A surface Ta atom (bonded to 5 N, and to Si of the adsorbate; 0.6 Å below the adsorbate-free surface's top heavy atom) beside reacted SiHCl3 (split into Cl2HSi (on Ta) and Cl (on Ta)) on distorted cubic TaN(100) without adsorbates (θ = 0.65 nm⁻²) was studied in r2SCAN ΔSCF on r2SCAN+rVV10 geometries (remark: its lab check passed, but had no case like this; the thin slab distorts; the surface is metastable, as it has a lower form; the slab is probably too thin, so it may be 0.4 eV off; other products may be lower), where its Ta 4f7/2 binding energy shift relative to the substrate peak equals -0.40 eV, its Ta 4f7/2 initial-state shift vs. the substrate line equals -0.52 eV and its final-state relaxation term in BE(Ta 4f7/2) − BE(substrate Ta 4f7/2) equals 0.12 eV.
the gas-phase reaction SbCl2(OMe) → SbCl2 + OMe was studied in ωB97M(2)//PBE0-D3(BJ) (remark: not checked against measurements), where its bond dissociation enthalpy (BDE) at 298 K equals 311.5 kJ/mol.
O vacancy with added F near the amorphous HfO2/amorphous In3GaZn2O8 interface (0.0 Å into the a-HfO2 from interface 2) was studied in DFT-r2SCAN (remark: one site in one model; includes a wider rearrangement of the stack; a lower structure may be missing; not checked against measurements), where its E_b (positive if bound) vs. interstitial F 5.7 Å into amorphous HfO2, E_F at the valence band maximum of amorphous In3GaZn2O8 equals 0.72 eV, its binding energy (positive if bound) relative to interstitial F 5.7 Å into the amorphous HfO2, Fermi level at mid-gap of amorphous In3GaZn2O8 equals 1.29 eV and its F binding energy relative to interstitial F 5.7 Å into a-HfO2, positive if bound, E_F at the CBM of a-In3GaZn2O8 equals 1.29 eV.
Within detailed balance with unit sticking on optB88-vdW//rev-vdW-DF2, MoCl4 adsorbed on Si-terminated tetragonal MoSi2(112) (remark: the same calculation in rev-vdW-DF2 missed its lab check on binding energies) is found to have a log10(k_des/s⁻¹) at 200 °C of -10.1, a log10(k_des/s⁻¹) at 300 °C of -5.3 and a log10(k_des/s⁻¹) at 400 °C of -1.9.
An F atom (bonded to Si, and to Si of the surface) of intact adsorbed SiMe3F on pristine p(2×2)-reconstructed Si(100) with buckled dimers (θ = 0.85 nm⁻²) was studied in PBEsol ΔSCF on r2SCAN+rVV10 geometries (remark: its lab check passed, but had no case like this; at best metastable, as a reacted form is lower), where its F 1s BE (vs. E_vac of the adsorbate-free surface, one-point calibration to experiment) equals 692.33 eV.
an isolated system of one neutral arsenic atom and one neutral krypton atom (lowest potential curve found, separated-atom asymptote set to zero) was studied in scalar-relativistic ωB97M-V (remark: not checked against measurements), where its pair potential V(r) at r = 2.2 Å equals 2.332 eV, its pair potential V(r) at r = 2.4 Å equals 1.687 eV, its pair potential V(r) at r = 2.6 Å equals 1.078 eV, its pair potential V(r) at r = 2.8 Å equals 0.578 eV, its pair potential V(r) at r = 3 Å equals 0.297 eV and its pair potential V(r) at r = 3.25 Å equals 0.117 eV.
The reaction O-H* + Hf(NMe2)4 → O-Hf(NMe2)3* + HNMe2 (Hf(NMe2)4 = tetrakis(dimethylamido)hafnium) at a full inhibitor layer of tris(dimethylamino)(methyl)silane (bound by SiMe(NMe2)3 + H* → SiC5H15N2* + C2H7N; 1.4 per nm²), less one molecule per cell, on amorphous SiO2 surface with an OH density of 4.1 nm⁻² (supercell area 1.45 nm², p_gas = 10 Pa) was studied in transition-state theory on rev-vdW-DF2//r2SCAN+rVV10 (remark: not checked against measurements; an upper limit; one patch of a glass that a learned potential made; the slab has a lower form; with estimated vibrations), where its log10 of the reaction probability at 250 °C equals 0.0.
Within ωB97M-V//PBE0-D3(BJ), the gas-phase reaction Zn(dmap)2 + H2O → Zn(OH)(dmap) + Hdmap (dmap: 1-dimethylamino-2-propoxo) (remark: not checked against measurements) is found to have a reaction enthalpy change, ΔH_rxn (298 K) of 48.8 kJ/mol, a reaction free energy at 298 K and 1 bar of 31 kJ/mol, a reaction free energy at 500 K and 1 bar of 17 kJ/mol and a reaction free energy at 700 K and 1 bar of 4 kJ/mol.
Within r2SCAN+rVV10//rev-vdW-DF2, CH adsorbed on Rh(111) with an I precoverage of 4.0 nm⁻² (lateral cell area: 1.01 nm²) (remark: the same calculation in rev-vdW-DF2 missed its lab check on clean surfaces; the slab's lower magnetic state isn't used) is found to have an E_f (vs. CH4(g), H2(g)) of 0.93 eV and an adsorption energy difference from the bare surface (positive if weaker) of 0.33 eV.
Within DFT (LDA), polar Pca2₁ HfO2 containing Mg on 3.12% of cation sites together with compensating O-site vacancies on 1.56% of O sites (fully relaxed Hf31MgO63 supercell, one special quasi-random structure) (remark: not checked against measurements) is found to have a Hill bulk modulus, B_H of 231 GPa and a G_H of 113 GPa.
the gas-phase reaction ReCp(CO)2(py) → ReCp(CO)(py) + CO (py: pyridine) was studied in CCSD(T)//PBE0-D3(BJ) (remark: not checked against measurements; a ground state's spin is unsure), where its bond dissociation enthalpy (BDE) at 298 K equals 262.2 kJ/mol.
Within DFT-r2SCAN, Mn on Ag's site in Ag (space group Fm-3m) is found to have a m_loc (solute) of 4.4 μB and a defect-induced change in total magnetic moment of 4.5 μB.
A Ga atom (with a share of the trapped electrons; neighbours O at 1.88, 1.92 and 1.99 Å; nearest metal Zn at 2.55 Å; 1.58 Å from the defect) at an O vacancy holding one H (charge -1; as H on metal; the missing O was bonded to 1 Ga and 2 Zn; nearest metals Zn at 1.6 Å, Ga at 1.6 Å, Zn at 2.2 Å, Zn at 2.6 Å and In at 3.3 Å) in amorphous In-Ga-Zn oxide (In:Ga:Zn = 2:1:1) was studied in HSE06 on r2SCAN geometries (remark: such values missed their lab check; a learned potential made the glass; the structure isn't a minimum in HSE06; it may ionize in a larger cell; metals trap two of the electrons, and in HSE06 such forms are almost never as stable as charge +1), where its ⁷¹Ga QCC (C_Q) equals -21.0 MHz and its asymmetry parameter η of the electric field gradient tensor equals 0.77.
the gas-phase dissociative electron attachment e⁻ + SnMe2(vinyl) → SnMe2⁻ + C2H3 was studied in B2GP-PLYP-D3(BJ)//ωB97X-D3(BJ) (remark: not checked against measurements), where its thermochemical threshold E_th(0 K) equals 1.29 eV.
Sn on Hf's site in free-standing monolayer 1T-HfS2 was studied in DFT-HSE06 (remark: such sites, shapes and spins missed their lab check), where its total magnetic moment (spin only) in charge state -1 equals 1 μB, its Sn–S bond length to the nearest neighbor (q = -1) equals 2.62 Å, its Bader charge of the Sn atom in charge state -1 equals 1.53 e, its total magnetic moment (spin only) in charge state -2 equals 0.0 μB, its Sn–S bond length to the nearest neighbor (q = -2) equals 2.71 Å and its Bader charge of the Sn atom in charge state -2 equals 1.24 e.
the reaction Ru(Me-amd)2* → Ru(Me-amd)* + Me-amd* on Al-terminated RuAl(100) (Me-amd: N,N'-dimethylacetamidinate) was studied in harmonic transition-state theory on RPBE//rev-vdW-DF2 (remark: the saddle has no imaginary mode on a rigid slab; the saddle is mainly another motion than the bond's breaking), where its 200 °C forward rate constant, log10(k/s⁻¹) equals 5.2, its 300 °C forward rate constant, log10(k/s⁻¹) equals 6.9, its 400 °C forward rate constant, log10(k/s⁻¹) equals 8.1 and its log10 k_b (s⁻¹ per site, unit coverages) at 300 °C equals 0.4.
Within DFT-PBEsol, wz-GaN with a cation-site Sc concentration of 8.33% (film orientation (0001), biaxial strain +3%, one Ga44Sc4N48 SQS, switching path: uniform, via layered hexagonal) is found to have a P_sp (half the switching charge along c) of 118.5 μC cm⁻².
Within r2SCAN-D4//PBE0-D3(BJ), the gas-phase reaction Zn(nPr)Cl → ZnHCl + propene (remark: not checked against measurements) is found to have a reaction enthalpy change, ΔH_rxn (298 K) of 101.5 kJ/mol.
Within DFT-PBEsol, Al-doped rutile TiO2 with 2 Al replacing Ti and 1 O vacancy per 8 formula units (most stable configuration found, cell and ions fully relaxed, Cm symmetry, ideal rutile axes (a ≤ b)) (remark: not checked against measurements; a lower form of the rutile cell exists; undoped rutile TiO2 comes out much too soft; includes local shifts around the defects) is found to have a mean polar off-centring of titanium along the a axis of 0.043 Å, an average Ti polar off-centering along b of 0.043 Å, an average polar displacement of Ti along c of 0.045 Å and a formal-charge ionic polarization of 13.7 μC cm⁻².
Within r2SCAN on r2SCAN+rVV10 geometries, one H2 molecule in amorphous SiBCN (hydrogen content 8 at.%, cell composition Si28B24N54C8H10) (remark: not checked against measurements; the glass is a bond-switching model; for the intact gas, which may also react with the glass) is found to have a solution energy at the most stable site (relative to the free gas, negative if bound, median of 5 cells) of -0.06 eV.
Within PBE0-D3(BJ)/SMD//B3LYP-D4 with no outer waters, the aqueous conversion of [Cd(C3H4N2)(H2O)5]²⁺ (octahedral, singlet, ligand bound by 1 ring N, protonated at ring N) to [Cd(C3H4N2)(H2O)4]²⁺ (trigonal bipyramidal, singlet, ligand bound by 1 ring N, protonated at ring N) (balanced by liquid water; ligand, in any protonation state: pyrazole) (remark: not checked against measurements) is found to have a ΔG°(25 °C) of 5.1 kJ/mol.
Within LAK on r2SCAN geometries, an O atom (bonded to 3 Ga at 1.83 to 1.90 Å) (the higher in coupling of 2 such) in a-Ga2O3 (undefected host, quenched structure no. 4) (remark: such values missed their lab check; a learned potential made the glass) is found to have a ¹⁷O QCC (C_Q) of 4.94 MHz.
Within HISS, an O vacancy near the interface of amorphous HfO2 on amorphous Al2O3 (3.1 Å into the amorphous Al2O3 from interface 2, at a site bonded to 3 Al, Fermi level at the VBM of amorphous HfO2, against O2 molecules) (remark: one site in one model; the defect moves or rebonds away from this site; not converged with the cell's size; a lower structure may be missing; not checked against measurements) is found to have a formation energy of the defect with charge q = +2 of -2.50 eV.
Within r2SCAN+rVV10, MeSO3H adsorbed on hydroxylated α-Al2O3(0001), with 15.3 bridging OH per nm² (coverage 0.73 per nm², intact) (remark: at best metastable, as a reacted form is lower in r2SCAN+rVV10) is found to have a shortest donor-H-to-acceptor distance in O-H···O hydrogen bonds from the surface of 2.20 Å and a largest change in S–O bond distance upon adsorption of 0.014 Å.